First-principles data

Crystal & Case & Method & Remark & Result \\
\hline
Cl/Si(100)-(2×1) (1 ML, one Cl per dimer atom) & surface Si atom (bonded to 3 Si, and to N of the adsorbate; 1.7 Å below the adsorbate-free surface's top heavy atom) beside reacted Zr(NMe2)4 (split into C6H18ClN3Zr (with Cl from the slab, with no bond to the surface) and C2H6N (on Si)), coverage 0.85 per nm² & r2SCAN ΔSCF on r2SCAN+rVV10 geometries & its lab check passed, but had no case like this; other products may be lower & binding energy Eb of the silicon 2p3/2 level with respect to the vacuum level of the surface without adsorbates (calibrated to one measured line) 105.67 eV; silicon 2p3/2 core-electron binding energy shift (ΔCEBE) from the same level in the substrate 0.75 eV; initial-state Si 2p3/2 chemical shift referenced to the substrate signal 0.57 eV; Si 2p3/2 core-level shift from the substrate line (final-state part only) 0.18 eV \\
dehydrated amorphous SiO₂ surface exposing strained silicon atoms and bearing 1.4 free OH groups per square nanometer & surface Si atom (bonded to 3 O, and to Cl of the adsorbate; 1.5 Å below the adsorbate-free surface's top heavy atom) beside reacted ZrCl4 (split into Cl3Zr (on O) and Cl (on Si)), coverage 0.69 per nm² & PBEsol ΔSCF on r2SCAN+rVV10 geometries & its lab check passed, but had no case like this; one small patch, and a learned potential made the glass; the surface is metastable, as it has a lower form; other products may be lower & binding energy Eb of the silicon 2p3/2 level with respect to the vacuum level of the surface without adsorbates (calibrated to one measured line) 108.92 eV; silicon 2p3/2 core-electron binding energy shift (ΔCEBE) from the same level in the substrate 0.34 eV \\